DFT results

Formula, Symmetry, System, Theory, Computed band gap [eV]
Cr₂CN, "P6̄m2, No. 187", +2.4% biaxial strain in the (10-10) plane, rSCAN, 0.0